First-principles data

With PBE0-D3(BJ)//ωB97X-D3(BJ), we obtain for the gas-phase ion-pair formation e⁻ + SiEtF2 → SiEtF⁺ + F⁻ + e⁻ (remark: not checked against measurements) a 0 K thermochemical threshold energy of 10.36 eV. With B2GP-PLYP-D3(BJ)//ωB97X-D3(BJ), we obtain for the gas-phase reaction e + SiH(CF3) → Si(CF3) + H⁺ + 2e (remark: not checked against measurements) a 0 K thermochemical threshold energy of 16.75 eV. Calculations on the CHF2⁻ + CF3CH2 fragmentation channel in DEA to gaseous CF3CH2CHF2 (parent molecule: 1,1,1,3,3-pentafluoropropane) with B2GP-PLYP-D3(BJ)//ωB97X-D3(BJ) (remark: not checked against measurements) yield a 0 K thermochemical threshold energy of 3.33 eV. With ωB97M-V//ωB97X-D3(BJ), we obtain for the gas-phase reaction e + GeCl3Br → GeCl3 + Br⁺ + 2e (remark: not checked against measurements) a 0 K thermochemical threshold energy of 14.80 eV. Calculations on NbI3⁺ formation from gas-phase NbI4 (e⁻ + NbI4 → NbI3⁺ + I + 2e⁻) with PBE0-D3(BJ)//ωB97X-D3(BJ) (remark: not checked against measurements; includes a large, rough spin-orbit shift) yield a 0 K thermochemical threshold energy of 10.30 eV. With PBE0-D3(BJ)//ωB97X-D3(BJ), we obtain for the gas-phase dissociative electron attachment e⁻ + SiH3CH2SiH2Me → SiH2Me + CH2SiH3⁻ (parent molecule: 1,3-disilabutane) (remark: not checked against measurements) a 0 K thermochemical threshold energy of 2.75 eV. With r2SCAN-D4//ωB97X-D3(BJ), we obtain for the gas-phase dissociative electron attachment e⁻ + SiCl3(OSiMe3) → SiCl2(OSiMe3) + Cl⁻ (remark: not checked against measurements) a 0 K thermochemical threshold energy of 1.13 eV. With r2SCAN-D4//ωB97X-D3(BJ), we obtain for the gas-phase dissociative ionization e⁻ + WCl3(OH) → WCl3 + OH⁺ + 2 e⁻ (remark: not checked against measurements) a 0 K thermochemical threshold energy of 17.22 eV.